When tetragonal Pb2BeMgP4 [I-4, tetragonal] is calculated with PET-OMAD-S (machine-learned potential), the minimum optical phonon frequency ω_min at the Γ point (imaginary modes negative) is 62.05 1/cm.